## atomic H adsorbed on Al/Cu-terminated θ-CuAl2(101)
rev-vdW-DF2 results
Bader charge on the adsorbate (net): -0.59 e
ΔΦ_ads at an area of 1.41 nm² per adsorbate: -0.01 eV
largest harmonic frequency of the adsorbed species: 1281 1/cm

## AlCl3 on Al/Sc-terminated Al3Sc(111) with 16.4 preadsorbed Al atoms/nm², 1.16 nm² of surface per periodic cell
rev-vdW-DF2 results
remark: the surface itself rearranges; an adsorbed state may be short-lived
Bader charge on the adsorbate (net): -1.24 e
change in work function due to adsorption: 0.31 eV
largest harmonic frequency of the adsorbed species: 321 1/cm